DFT results

* orthorhombic Sn$_{2}$Si$_{5}$C (space group #35): HSE06 (remark: doubtful: it includes the strain energy of another functional's geometry) enthalpy of formation 0.38 eV/atom
* TiMoS4 (space group R3m), -2.4% uniaxial strain along [1-100]: HSE06+D3(BJ) average DOS within approximately ±0.2 eV of the Fermi level 0.119 states/eV per atom, E$_{strain}$ 6.266 meV atom⁻¹, σ (uniaxial, tension positive) -4.919 GPa
* trigonal CsIrSe$_{2}$ (space group #164): r2SCAN+D3(BJ)-ATM volume per atom 25.5 Å³/atom
* ScNiAl (space group P-62m): optPBE-vdW enthalpy of formation -0.67 eV/atom
* cubic HfCu$_{4}$Ga (space group #216): revTPSS volume per atom 13.4 Å³/atom
* monoclinic Bi$_{3}$GaP$_{4}$ (space group #6), on the lattice of In3GaP4: HSEsol+SOC computed bandgap 0.00 eV
* rhombohedral ordered Mg$_{0.2}$Zn$_{0.8}$S (space group #160), on the lattice of MgCd4S5: r2SCAN lowest q = 0 optical phonon frequency ν$_{opt}$ (minus sign if imaginary) 45.54 cm-1
* CsCaCuSe2 (space group Cmme): HSE06 computed bandgap 3.22 eV